Calculated properties

r²SCAN run on Sn4PtIr (101) surface (#123), film thickness 3.7 Å (remark: doubtful) finished: average DOS within approximately ±0.2 eV of the Fermi level = 0.619 states/eV per atom
r²SCAN run on Pb3Sc5 (#193), Bi_Pb, 1 in every 12 substituted finished: average DOS within approximately ±0.4 eV of the Fermi level = 0.706 states/eV per atom
r2SCANh run on ilmenite CdSnO3 (R-3) finished: calculated largest eigenvalue gap in the neighborhood of the Fermi level = 2.566 eV, calculated energy of the lowest unoccupied state relative to the highest occupied state = 2.566 eV [experiment: band gap = 3.07 eV (ilmenite)]
HSE12s run on Al3NiTi2 (10-10) surface (#194), film thickness 4.4 Å (remark: doubtful: it includes the strain energy of another functional's geometry) finished: surface energy γ = 1.85 J m-2
LDA run on Y2Sc2AlN5 (C2/m), (100) surface, 14.1 Å film (remark: doubtful: it includes the strain energy of another functional's geometry) finished: surface energy γ = 3.02 J m-2
AM05 run on SnNiMg14 (#38), V_Mg^{0} (site 2 of 7), 32 atoms/cell finished: average DOS within approximately ±0.4 eV of the Fermi level = 0.410 states/eV per atom
HSE run on Zn6SeTe5 (Cm) finished: calculated largest eigenvalue gap in the neighborhood of the Fermi level = 1.891 eV, calculated energy of the lowest unoccupied state relative to the highest occupied state = 1.891 eV
GGA-PBEsol run on CdPbSTe (11-20) surface (#160), film thickness 8.4 Å finished: ionization potential = 4.83 eV
HSE run on SnCaS2 (100) surface (#129), film thickness 8.1 Å finished: E_vac − E_CBM = 3.08 eV
OFR2 run on AlRh2W (#123), V_Rh^{0}, 32 atoms/cell finished: average DOS within approximately ±0.4 eV of the Fermi level = 0.428 states/eV per atom
GGA-PBEsol run on In7Pt3 (#229), Mn_Pt, 1 in every 12 substituted finished: average DOS within approximately ±0.4 eV of the Fermi level = 0.311 states/eV per atom, near-E_F spin polarization = -19.17 %, largest atomic spin magnetic moment = 3.065 Bohr magnetons
r2SCAN+rVV10 run on Sn3Se4 (#166) finished: a = 4.040 Å, cell parameter along the c axis = 39.30 Å
HSE run on BiPtLa (#186) finished: average DOS within approximately ±0.4 eV of the Fermi level = 0.244 states/eV per atom
GGA-PBEsol run on Ga2In3Te3Se2 (100) surface (#139), film thickness 8.3 Å finished: avg. NN distance r_NN = 2.711 Å, film thickness measured between the outermost atomic centers = 8.368 Å, separation of the closest pair of atoms = 2.457 Å
GGA-PBEsol run on Cu4NiPtCo2 (11-20) surface (#156), film thickness 3.8 Å finished: average DOS within approximately ±0.2 eV of the Fermi level = 0.987 states/eV per atom, near-E_F spin polarization = -56.33 %, largest atomic spin magnetic moment = 1.935 Bohr magnetons
MACE-MPA-0 (machine-learned potential) run on NiCoRu2 (#166) (remark: without LO-TO splitting) finished: highest Γ-point phonon frequency = 199 cm-1
r²SCAN run on Zn2AgPd (110) surface (#225), film thickness 4.3 Å (remark: doubtful) finished: average DOS within approximately ±0.2 eV of the Fermi level = 0.287 states/eV per atom
MACE-MPA-0 (machine-learned potential) run on NiSrGe2 (100) surface (#65), film thickness 4.1 Å (remark: doubtful: the cells may differ in a second way, such as a distortion that only some of them made, so their differences needn't come from the stated change) finished: surface energy γ = 0.77 J m-2
HSE run on Ni4Ti3 (#148), Lu_Ti, 1 in every 12 substituted finished: average DOS within approximately ±0.4 eV of the Fermi level = 0.487 states/eV per atom
HSE run on Sn2SeSC2N2F2 (#31) finished: calculated band gap E_g = 3.33 eV
r²SCAN run on CuLuSi (11-20) surface (#194), film thickness 8.1 Å (remark: doubtful) finished: average DOS within approximately ±0.2 eV of the Fermi level = 0.305 states/eV per atom
LDA run on HgCd4SeTe4 (010) surface (#8), film thickness 4.5 Å finished: surface energy γ = 0.29 J m-2
HSE run on RbCsTeF6 (#143), Li_i^{0}, 27-atom supercell, referenced to the pure elements finished: energy of formation = -0.95 eV
r²SCAN run on Pt3AgGa2 (P4/mmm) finished: average DOS within approximately ±0.2 eV of the Fermi level = 0.337 states/eV per atom